First-principles data

crystal, system, functional, remark, energy relative to the polar Pca21 phase [meV per formula unit]
Hf₀.₂₅Zr₀.₇₅O₂ in the monoclinic P21/c phase, "stress-free, one quasi-random Zr24Hf8O64 cell", LDA, not checked against measurements, -41.7